| crystal | case | method | remark | result |
|---|---|---|---|---|
| Ge dangling bond with three Ge back-bonds in the near-interface region of Ge(001) covered by HfO2 | 0.7 Å into the Ge from interface 2, the lower (001) face of Ge against HfO2, total charge 0, reaction: Ge-H → bare Ge + H on a nearby anion | DFT-r2SCAN | one path at one site in one model; only H's modes are counted; not checked against measurements | ZPE(TS) − ZPE(initial state), H isotope -0.079 eV; ΔZPE of the forward barrier for D -0.056 eV; ΔZPE‡_rev (H) -0.188 eV; ZPE correction to the reverse activation energy (D) -0.133 eV; ZPE(final state) − ZPE(initial state), H isotope 0.109 eV; zero-point energy correction to the reaction energy, with deuterium 0.077 eV |
| bare Ru(0001) | ordered monolayer of the sulfonic acid C10H5F17O3S (R-SO3H → RSO3* + ½ H2, R = 1H,1H,2H,2H-perfluorodecyl), 2.65 molecules per nm², 1 per cell | BEEF-vdW on rev-vdW-DF2 geometries | not checked against measurements | energy of reaction per attached molecule starting from the unfunctionalised substrate and the gas (negative if downhill) -2.18 eV; Φ_bare 5.24 eV |